Calculated properties

We ran HSE on Mn3CsO6 [C2] and found that its largest sphere-integrated Mn moment magnitude is 3.35 μ_B.

We ran HSE on AmFeSrKO6 [F-43m] and found that its largest sphere-integrated Fe moment magnitude is 3.84 μ_B, its largest sphere-integrated Am moment magnitude is 3.66 μ_B and its largest sphere-integrated O moment magnitude is 0.12 μ_B.